Calculated properties

Calculations on CaCoMnGe<sub>2</sub>(100) surface in I-4m2 (3.9 Å thin film) with GGA-PBEsol yield a density of states within about 0.2 eV of the Fermi level of 0.727 states/eV per atom, a spin polarisation near the Fermi level of -11.52 % and a largest spin moment on one atom of 3.267 μB.

With GGA-PBEsol, we obtain for the (100) surface of Co2B in I4/mcm (7.4 Å film) a density of states within about 0.2 eV of the Fermi level of 1.182 states/eV per atom, a spin polarisation near the Fermi level of -60.88 % and a largest spin moment on one atom of 1.339 μB.

Calculations on YSc<sub>2</sub>N(11-20) surface in R-3m (9.7 Å thin film) with v2-sregTM yield a density of states within about 0.2 eV of the Fermi level of 1.088 states/eV per atom.

With GGA-PBEsol, we obtain for a (001)-oriented film of Au<sub>2</sub>Al (slab thickness of about 11 Å) a density of states within about 0.2 eV of the Fermi level of 0.295 states/eV per atom.